Simulation summary

[PET-OMat-S (machine-learned potential)] Zn4SSeTe2 [No. 160]: bulk modulus = 50 GPa
[LDA] LiK2Sb [No. 160]: electron effective mass = 0.16 electron masses
[r²SCAN] ZrTlCsF6 [No. 149]: formation energy = -3.38 eV per atom
[PET-OMat-S (machine-learned potential)] Ga4PtAu3 [No. 123]: volume = 17.2 Å³ per atom
[r²SCAN] CaBa3 [No. 187]: resistivity times mean free path, ρλ (along c) = 31.58 10⁻¹⁶ Ω m²
[r²SCAN+rVV10] TiSnS2Se2 [No. 156]: volume = 23.0 Å³ per atom
[WC] Zn3AgKO4 [No. 8], (010) plane strained biaxially by +0.8%: calculated smallest direct gap = 0.261 eV
[PBEsol] Cr3Ta4 [No. 139] (remark: without LO-TO splitting): highest zone-center phonon = 282 cm⁻¹